DFT results

CoSi(100) slab with one Hf atom substituted at the Si site 0.6 Å below its Co/Si-terminated surface; rev-vdW-DF2; vertical position of Hf above the clean surface's outermost atoms -0.39 Å; Hf offset from the lattice site 0.26 Å; nearest-neighbor Hf–Co distance 2.39 Å; nearest-neighbor Hf–Si distance 2.75 Å; net Bader charge of Hf 1.33 e; maximum relaxation distance of any host atom 0.22 Å
Si-terminated CoSi<sub>2</sub>(111) with one Co atom 0.7 Å below the surface replaced by Hf; rev-vdW-DF2; vertical position of Hf above the clean surface's outermost atoms -0.07 Å; Hf offset from the lattice site 0.61 Å; nearest-neighbor Hf–Si distance 2.65 Å; net Bader charge of Hf 1.29 e; maximum relaxation distance of any host atom 0.66 Å
substitutional hafnium impurity on a host site 0.8 Å below the stepped (10-15) face of ruthenium; rev-vdW-DF2; vertical position of Hf above the clean surface's outermost atoms -0.41 Å; Hf offset from the lattice site 0.36 Å; nearest-neighbor Hf–Ru distance 2.69 Å; net Bader charge of Hf 1.36 e; maximum relaxation distance of any host atom 0.07 Å
Hf in place of one Si atom in the top plane of the Si-terminated MnP-type RhSi(011) surface, lattice constants ordered b < a < c; rev-vdW-DF2; vertical position of Hf above the clean surface's outermost atoms 0.55 Å; Hf offset from the lattice site 0.55 Å; nearest-neighbor Hf–Rh distance 2.58 Å; nearest-neighbor Hf–Si distance 2.83 Å; net Bader charge of Hf 1.32 e; maximum relaxation distance of any host atom 0.15 Å
Hf substituting for one Ru atom at a depth of 2.2 Å in Ru/Si-terminated RuSi(110) (CsCl structure); rev-vdW-DF2; vertical position of Hf above the clean surface's outermost atoms -1.86 Å; Hf offset from the lattice site 0.35 Å; nearest-neighbor Hf–Ru distance 2.58 Å; nearest-neighbor Hf–Si distance 2.68 Å; net Bader charge of Hf 1.36 e; maximum relaxation distance of any host atom 0.48 Å
Al-terminated Al<sub>3</sub>Ta(110) with one Ta atom 4.0 Å below the surface replaced by Hf; rev-vdW-DF2; vertical position of Hf above the clean surface's outermost atoms -3.95 Å; Hf offset from the lattice site 0.02 Å; nearest-neighbor Hf–Al distance 2.74 Å; net Bader charge of Hf 0.47 e; maximum relaxation distance of any host atom 0.07 Å
Hf in place of one W atom in the top plane of the W(100) surface; rev-vdW-DF2; vertical position of Hf above the clean surface's outermost atoms 0.30 Å; Hf offset from the lattice site 0.37 Å; nearest-neighbor Hf–W distance 2.82 Å; net Bader charge of Hf 0.99 e; maximum relaxation distance of any host atom 0.09 Å
substitutional Hf at a site 4.1 Å below the Cu(111) surface; rev-vdW-DF2; vertical position of Hf above the clean surface's outermost atoms -4.04 Å; Hf offset from the lattice site 0.10 Å; nearest-neighbor Hf–Cu distance 2.60 Å; net Bader charge of Hf 1.35 e; maximum relaxation distance of any host atom 0.18 Å
Si-terminated TaSi<sub>2</sub>(10-12) with one Ta atom 3.3 Å below the surface replaced by Hf; rev-vdW-DF2; vertical position of Hf above the clean surface's outermost atoms -3.26 Å; Hf offset from the lattice site 0.04 Å; nearest-neighbor Hf–Si distance 2.65 Å; nearest-neighbor Hf–Ta distance 3.20 Å; net Bader charge of Hf 1.22 e; maximum relaxation distance of any host atom 0.08 Å
Hf in place of one Rh atom 2.2 Å below the stepped Rh(211) surface; rev-vdW-DF2; vertical position of Hf above the clean surface's outermost atoms -2.14 Å; Hf offset from the lattice site 0.10 Å; nearest-neighbor Hf–Rh distance 2.61 Å; net Bader charge of Hf 1.59 e; maximum relaxation distance of any host atom 0.09 Å
Hf in place of one Si atom 4.6 Å below the Si-terminated NiSi2(111) surface; rev-vdW-DF2; vertical position of Hf above the clean surface's outermost atoms -4.52 Å; Hf offset from the lattice site 0.09 Å; nearest-neighbor Hf–Ni distance 2.47 Å; nearest-neighbor Hf–Si distance 2.75 Å; net Bader charge of Hf 1.41 e; maximum relaxation distance of any host atom 0.28 Å
hafnium incorporated at one Si lattice site 0.4 Å beneath the NbSi<sub>2</sub>(10-12) surface (Si-terminated); rev-vdW-DF2; vertical position of Hf above the clean surface's outermost atoms -0.02 Å; Hf offset from the lattice site 0.39 Å; nearest-neighbor Hf–Si distance 2.72 Å; nearest-neighbor Hf–Nb distance 2.79 Å; net Bader charge of Hf 0.82 e; maximum relaxation distance of any host atom 0.30 Å
hafnium incorporated at one Al lattice site 5.4 Å beneath the Al<sub>3</sub>Ti(110) surface (Al-terminated); rev-vdW-DF2; vertical position of Hf above the clean surface's outermost atoms -5.26 Å; Hf offset from the lattice site 0.09 Å; nearest-neighbor Hf–Al distance 2.79 Å; nearest-neighbor Hf–Ti distance 2.86 Å; net Bader charge of Hf 0.35 e; maximum relaxation distance of any host atom 0.18 Å